Computed values

With r2SCAN, we obtain for S substituting for Ni at the coincidence interface of Si-terminated NiSi2(111) with Si-terminated 3C-SiC(111) (1 solute per 1.13 nm², 9:13 surface unit cell match, twist angle 13.9°, SiC strain 2.9% and 2.9%) (remark: not checked against measurements; an idealized interface, with no sites tried inside the SiC; the conductor would break within itself first; includes a transfer of charge that parted faces wouldn't have) an energy change on moving a substitutional solute atom from bulk NiSi2 to the SiC fracture surface of -4.33 eV.